hybrid DFT (HSE06) gives Co replacing Si in 4H-SiC (4H polytype, charge 0, spin 1/2, on the hexagonal site of Si, about Cs symmetry, nucleus: C with 4 Si at 1.87 to 1.89 Å, 4.76 Å from the atom with the most spin) (remark: may be spin-contaminated) a carbon-13 contact hyperfine coupling of 5.92 MHz, a b(¹³C) (where A∥ = a + 2b) of 0.86 MHz, a ∫(ρ↑ − ρ↓) dV over the atom's Voronoi cell of 0.007 electrons, a s-orbital spin population in the atom's PAW sphere of 0.001 electrons and a p contribution to the site's PAW-sphere spin magnetisation of 0.003 electrons.